DFT results

Task: estimate the rev-vdW-DF2 result for MoO$_{2}$Cl(ads) on Mo$_{5}$Si$_{3}$(110) with Si termination.
Answer: max. Mo-O bond length (adsorbate) 2.10 Å